Computed values

formula & space group & system & method & result \\
\hline
YClAt₂ & R3m & - & r2SCAN+D3(BJ) & conduction-band effective mass 0.67 m_0 \\
ordered Ge₀.₅Sn₀.₅Te & P4/mmm & under +3% shear between [001] and [110] & r²SCAN & ⟨d_NN⟩ 3.090 Å; distance from tellurium to the closest atom in its first coordination shell 3.090 Å; largest Te–ligand distance in the first coordination shell 3.091 Å \\
CrWFe10 & Cm & - & PBEsol & density ρ 10.49 g/cm3; ⟨d_NN⟩ 2.393 Å; unit cell dimension a 4.955 Å; lattice parameter b 7.864 Å; cell length c 6.570 Å; conventional unit cell angle β 100.9 degrees \\
double perovskite Ba₂UZnO₆ & - & - & PBEsol & lowest zone-centre optic mode frequency (negative when imaginary) -69.20 cm-1; average ε_∞ 4.951; polarization-averaged long-wavelength refractive index 2.225; extraordinary minus ordinary refractive index 0.000 \\